Simulation summary

formula, symmetry, case, method, remark, result, expt.
PdNiAg2, Pmmm, (010) plane strained biaxially by +0.8%, GGA-PBEsol, doubtful, density of states within about 0.2 eV of the Fermi level 0.985 states/eV per atom; spin polarisation near the Fermi level -57.90 %, -
ZrNbO4, P-4m2, -, optB88-vdW, doubtful: the cell isn't fully relaxed, density of states within about 0.2 eV of the Fermi level 0.669 states/eV per atom, -
Ga4N3Sb, P3m1, at 2 GPa, GGA-PBEsol, -, density of states within about 0.2 eV of the Fermi level 0.160 states/eV per atom, -
TiTa2NbC4, R3m, (0001) plane strained biaxially by +2%, GGA-PBEsol, -, "density of states within about 0.2 eV of the Fermi level 0.327 states/eV per atom; energy relative to the unstrained cell 16.35 meV/atom; mean in-plane stress, positive in tension 11.91 GPa", -
Ag2Bi, P6/mmm, -, PW91, -, density of states within about 0.2 eV of the Fermi level 0.411 states/eV per atom; mean Fermi velocity 8.494 10⁵ m/s, -
PbWS2Te2, P3m1, -, GGA-PBE, -, density of states within about 0.2 eV of the Fermi level 0.572 states/eV per atom, -
NiRu, P4/mmm, -, r²SCAN, -, density of states within about 0.2 eV of the Fermi level 1.228 states/eV per atom; mean Fermi velocity 4.079 10⁵ m/s; shear modulus (Hill average) 123.8 GPa; Young's modulus (Hill average) 323.1 GPa; elastic constant C11 408.4 GPa; elastic constant C12 217.1 GPa, -
WSnS2Te2, P-6m2, pressurized to 6 GPa, GGA-PBE, -, density of states within about 0.2 eV of the Fermi level 0.371 states/eV per atom, -
Hg2SSe, R-3m, on the lattice of Cd2SSe, r²SCAN, -, density of states within about 0.2 eV of the Fermi level 0.434 states/eV per atom; mean Fermi velocity 5.179 10⁵ m/s, -
LaAlGe (lanthanum aluminum germanide), I4_1md, "uniaxial ε_[110] = +1.5%, ε_⊥ = 0", GGA-PBEsol, -, density of states within about 0.2 eV of the Fermi level 0.246 states/eV per atom, -
GaInNSb, R3m, -, LDA, -, density of states within about 0.2 eV of the Fermi level 0.221 states/eV per atom, -
RuPdGe, P4/nmm, -, LDA (VWN), -, density of states within about 0.2 eV of the Fermi level 1.296 states/eV per atom, -
Mn3GaN (manganese gallium nitride), Pm-3m, "under biaxial strain of +1.5% in the (001) plane, other dimensions fixed", GGA-PBEsol, -, density of states within about 0.2 eV of the Fermi level 0.763 states/eV per atom; spin polarisation near the Fermi level -29.31 %; largest spin moment on one atom 1.034 μB, "unstrained Mn3GaN (cubic, Pm-3m): ordered moment 2.34 μB (for Mn, 4.2 K)"
TiCoNiSi6, P3m1, pressurized to 5 GPa, LDA, -, density of states within about 0.2 eV of the Fermi level 0.257 states/eV per atom, -
Mn2Co4GeSb, R-3m, (0001) plane strained biaxially by -3%, LDA, doubtful, density of states within about 0.2 eV of the Fermi level 0.809 states/eV per atom; spin polarisation near the Fermi level -27.23 %; energy relative to the unstrained cell 26.23 meV/atom, -
SiSn, R3m, uniaxially strained by -1.5% along [11-20], GGA-PBE, -, "density of states within about 0.2 eV of the Fermi level 0.111 states/eV per atom; energy relative to the unstrained cell 1.224 meV/atom; uniaxial stress, positive in tension -1.046 GPa", -